DFT results

LDA run on MgZn2Cl6 (space group C2/m) (remark: doubtful) finished: directional harmonic mean hole mass ⟨1/mh*⟩⁻¹ = 1.473 mₑ
rVV10 run on C6H12N3OP (space group R3m), at 8 GPa finished: directional harmonic mean hole mass ⟨1/mh*⟩⁻¹ = 1.956 mₑ
mTASK run on CuAsSeTe (space group R-3m) finished: directional harmonic mean hole mass ⟨1/mh*⟩⁻¹ = 0.396 mₑ
GLLB-SC run on AlBN2 (space group P-4m2), +1.5% equibiaxial strain in (110) finished: directional harmonic mean hole mass ⟨1/mh*⟩⁻¹ = 0.743 mₑ